Crystal	Space group	Method	Result
zirconium gold germanide (ZrAuGe)	#62	r²SCAN	interband imaginary permittivity ε″ at 0.5 eV 45; interband imaginary permittivity ε″ at 0.75 eV 33; interband imaginary permittivity ε″ at 1 eV 23; interband imaginary permittivity ε″ at 1.25 eV 21; interband imaginary permittivity ε″ at 1.5 eV 22; interband imaginary permittivity ε″ at 2 eV 22
CuPtSe3	C2/m	r²SCAN	interband imaginary permittivity ε″ at 0.5 eV 14; interband imaginary permittivity ε″ at 0.75 eV 11; interband imaginary permittivity ε″ at 1 eV 17; interband imaginary permittivity ε″ at 1.25 eV 16; interband imaginary permittivity ε″ at 1.5 eV 18; interband imaginary permittivity ε″ at 2 eV 18
LaRuGa2 intermetallic	#62	r²SCAN	interband imaginary permittivity ε″ at 0.5 eV 24; interband imaginary permittivity ε″ at 0.75 eV 34; interband imaginary permittivity ε″ at 1 eV 29; interband imaginary permittivity ε″ at 1.25 eV 24; interband imaginary permittivity ε″ at 1.5 eV 22; interband imaginary permittivity ε″ at 2 eV 23
Ti4Fe3Pd intermetallic	#123	r²SCAN	interband imaginary permittivity ε″ at 0.5 eV 28; interband imaginary permittivity ε″ at 0.75 eV 36; interband imaginary permittivity ε″ at 1 eV 33; interband imaginary permittivity ε″ at 1.25 eV 30; interband imaginary permittivity ε″ at 1.5 eV 32; interband imaginary permittivity ε″ at 2 eV 18
Li2YTl intermetallic	#225	r²SCAN	interband imaginary permittivity ε″ at 0.5 eV 21; interband imaginary permittivity ε″ at 0.75 eV 18; interband imaginary permittivity ε″ at 1 eV 21; interband imaginary permittivity ε″ at 1.25 eV 19; interband imaginary permittivity ε″ at 1.5 eV 17; interband imaginary permittivity ε″ at 2 eV 16
MnCoRuSb	F-43m	r²SCAN	interband imaginary permittivity ε″ at 0.5 eV 22; interband imaginary permittivity ε″ at 0.75 eV 7.5; interband imaginary permittivity ε″ at 1 eV 7.1; interband imaginary permittivity ε″ at 1.25 eV 9.7; interband imaginary permittivity ε″ at 1.5 eV 10; interband imaginary permittivity ε″ at 2 eV 15
Zr3Cu intermetallic	#123	r²SCAN	interband imaginary permittivity ε″ at 3 eV 13; interband imaginary permittivity ε″ at 5 eV 10
Zr2AgZn intermetallic	#123	r²SCAN	interband imaginary permittivity ε″ at 3 eV 10; interband imaginary permittivity ε″ at 5 eV 7.2
Sc2IrPd3Ge4	P-4m2	r²SCAN	interband imaginary permittivity ε″ at 0.5 eV 37; interband imaginary permittivity ε″ at 0.75 eV 33; interband imaginary permittivity ε″ at 1 eV 27; interband imaginary permittivity ε″ at 1.25 eV 33; interband imaginary permittivity ε″ at 1.5 eV 30; interband imaginary permittivity ε″ at 2 eV 20
Y3Ni4Ga2 intermetallic	#12	r²SCAN	interband imaginary permittivity ε″ at 3 eV 10; interband imaginary permittivity ε″ at 5 eV 6.8
gold indium antimonide (Au4InSb)	#13	r²SCAN	interband imaginary permittivity ε″ at 3 eV 8.8; interband imaginary permittivity ε″ at 5 eV 4.9
La3Au4Zn2 intermetallic	#12	r²SCAN	interband imaginary permittivity ε″ at 3 eV 6.3; interband imaginary permittivity ε″ at 5 eV 7.0
HfNbSn4 intermetallic	#140	r²SCAN	interband imaginary permittivity ε″ at 0.5 eV 39; interband imaginary permittivity ε″ at 0.75 eV 32; interband imaginary permittivity ε″ at 1 eV 36; interband imaginary permittivity ε″ at 1.25 eV 34; interband imaginary permittivity ε″ at 1.5 eV 29; interband imaginary permittivity ε″ at 2 eV 23
Ti2Sn3 intermetallic	#64	r²SCAN	interband imaginary permittivity ε″ at 3 eV 17; interband imaginary permittivity ε″ at 5 eV 13
CrIr8	I4/mmm	r²SCAN	interband imaginary permittivity ε″ at 0.5 eV 146; interband imaginary permittivity ε″ at 0.75 eV 80; interband imaginary permittivity ε″ at 1 eV 58; interband imaginary permittivity ε″ at 1.25 eV 44; interband imaginary permittivity ε″ at 1.5 eV 38; interband imaginary permittivity ε″ at 2 eV 43
ZrRh2 intermetallic	#194	r²SCAN	interband imaginary permittivity ε″ at 3 eV 20; interband imaginary permittivity ε″ at 5 eV 13